Within GGA-PBE, a neutral Sb vacancy (next to 1 Al and 3 In) in InGa2Al2Sb5 [Cm] (30-atom cell, from the pure elements) (remark: doubtful) is found to have an E$_{form}$ of 1.70 eV. The neutral silver vacancy (V$_\text{Ag}$) (site 2 of 2) in Ag$_{2}$AlGaTe$_{4}$ [I$\bar{4}$, tetragonal] (vs. pure elements, 32 atoms/cell) was studied in PET-OMat-S (machine-learned potential), where its E$_{form}$ equals 0.41 eV. Within r²SCAN, a neutral interstitial boron atom (B$_\text{i}$) in half-Heusler YNiBi (vs. pure elements, 24 atoms/cell) (remark: doubtful: it includes the strain energy of another functional's geometry) is found to have an E$_{form}$ of 3.93 eV. Within LDA, the neutral sulfur vacancy (Vac$_\text{S}$) (next to 3 V) in CrVS$_{4}$ [P$\bar{6}$m2, hexagonal] (vs. pure elements, 24 atoms/cell) is found to have an E$_{form}$ of 2.31 eV. Neutral antimony on the iron site (Sb$_\text{Fe}$) in iron diantimonide (FeSb$_{2}$) [I4/mcm, tetragonal] (Fe-rich case, periodic cell with 24 atoms) was studied in MACE-MPA-0 (machine-learned potential), where its E$_{form}$ equals 1.14 eV. Within GGA-PBE, a neutral Hf vacancy (site 1 of 3) in Hf2TaNbC4 [C2/m] (32-atom cell, from the pure elements) (remark: doubtful: it relaxed to a cell whose proportions differ from the given one's by over 8%) is found to have an E$_{form}$ of 6.36 eV. Within PBE+D3(BJ), a neutral Se interstitial in MoSSe [P-6m2] (36-atom cell, from the pure elements) (remark: doubtful) is found to have an E$_{form}$ of 2.22 eV. A neutral interstitial hydrogen atom (H$_\text{i}$) in W$_{2}$S$_{3}$Se [P3m1, trigonal] (vs. pure elements, 24 atoms/cell) was studied in GGA-PBE (remark: doubtful: it includes the strain energy of another functional's geometry), where its E$_{form}$ equals 1.47 eV.